reaction Rh(EtCp)(CO)2(g) → Rh(s) + cyclo[C(CHCH3)CHCHCHCH](g) + 2 CO(g) + 1/2 H2(g); r2SCAN+rVV10//rev-vdW-DF2 (remark: this method missed its lab check, putting depositions too far uphill); electronic energy of reaction 2.80 eV; reaction free energy at 200 °C with each gas at 1 bar 0.80 eV; reaction free energy at 300 °C with each gas at 1 bar 0.44 eV; reaction free energy at 400 °C with each gas at 1 bar 0.08 eV